Calculated properties

Compound	Case	Functional	Result
the reactant complex of the gas-phase oxidative addition Ru(dmbd)(CO)2 + PH3 → RuH(dmbd)(PH2)(CO)2	singlet; dmbd: 2,3-dimethylbutadiene	ωB97X-D3(BJ)	P–H distance (bond broken in the reaction) 1.41 Å; Mayer bond order for the phosphorus–hydrogen bond that undergoes cleavage in the reaction 0.93; ruthenium–phosphorus distance for the bond that the reaction forms 2.27 Å; MBO of the Ru–P bond that forms in the reaction 0.84; ruthenium–hydrogen distance for the bond that the reaction forms 3.15 Å; MBO of the Ru–H bond that forms in the reaction 0.00
reactant complex of the oxidative addition Rh(Me-amd)(CO) + PH3 → RhH(Me-amd)(PH2)(CO) in the gas phase	singlet; Me-amd: N,N'-dimethylacetamidinate	ωB97X-D3(BJ)	P–H distance (bond broken in the reaction) 1.41 Å; Mayer bond order for the phosphorus–hydrogen bond that undergoes cleavage in the reaction 0.94; rhodium–phosphorus distance for the bond that the reaction forms 2.21 Å; MBO of the Rh–P bond that forms in the reaction 0.91; rhodium–hydrogen distance for the bond that the reaction forms 3.12 Å; MBO of the Rh–H bond that forms in the reaction 0.00